{"formula": "La2RhPt3Sb4", "sg": "P-4m2", "xc": "r2SCAN", "electrons per atom (filled shells, Pt 5d)": 9.1, "band centre from the Fermi level (filled shells, Pt 5d) [eV]": -3.90, "electrons per atom (filled shells, Sb 5s)": 1.6, "band centre from the Fermi level (filled shells, Sb 5s) [eV]": -10.12, "electrons per atom (filled shells, Sb 5p)": 3.3, "band centre from the Fermi level (filled shells, Sb 5p) [eV]": -4.08}
{"formula": "Sr3Pd2P4", "sg": "C2/m", "xc": "r2SCAN", "electrons per atom (filled shells, Pd 4d)": 9.4, "band centre from the Fermi level (filled shells, Pd 4d) [eV]": -3.23, "electrons per atom (filled shells, P 3p)": 4.0, "band centre from the Fermi level (filled shells, P 3p) [eV]": -3.40}
{"formula": "GaLa3Sn2", "sg": "Pnma", "xc": "r2SCAN", "electrons per atom (filled shells, La 5d)": 2.1, "band centre from the Fermi level (filled shells, La 5d) [eV]": -1.57, "electrons per atom (filled shells, La 4f)": 0.1, "band centre from the Fermi level (filled shells, La 4f) [eV]": -1.26, "electrons per atom (filled shells, Ga 4s)": 1.1, "band centre from the Fermi level (filled shells, Ga 4s) [eV]": -6.42}
{"formula": "CsInPuSe3", "sg": "P21/m", "xc": "r2SCAN+rVV10", "electrons per atom (filled shells, Cs 5p)": 6.0, "band centre from the Fermi level (filled shells, Cs 5p) [eV]": -9.06, "electrons per atom (filled shells, In 5s)": 1.2, "band centre from the Fermi level (filled shells, In 5s) [eV]": -5.08, "electrons per atom (filled shells, In 5p)": 1.7, "electrons per atom (filled shells, Pu 6d)": 2.1}